Simulation summary

an O vacancy near the interface of orthorhombic HfO2(100) on amorphous SiO2, 5.0 Å into the amorphous SiO2 from interface 1, total charge 0, reaction: Si-Si + a free H atom → Si• + H-Si, or a bridge of H
functional: hybrid DFT (HSE06)
remark: one path at one site in one model; an end point may not be fully relaxed; may include a change elsewhere in the stack; the path dips below its end; not checked against measurements
E<sub>fin</sub> relative to the isolated neutral site and a free H atom: -1.23 eV